Simulation summary

## TiSi₂(001) (Strukturbericht C54, clean surface), Pt atom (bonded to 4 C, and to 2 Si of the surface) of intact adsorbed Pt(MeCp)Me3, surface coverage 0.64 nm⁻²
RPBE ΔSCF on r2SCAN+rVV10 geometries results
remark: not checked against measurements; the thin slab distorts; the surface is metastable, as it has a lower form; partly dissociated, with a bond stretched by over 18%; at best metastable, as a reacted form is lower; less sure for a transition metal in a compound
core-level Pt 4f7/2 binding-energy shift (relative to Pt bonded to 8 C in gaseous Pt(MeCp)Me3, after adding the adsorbate-free surface's work function): -2.10 eV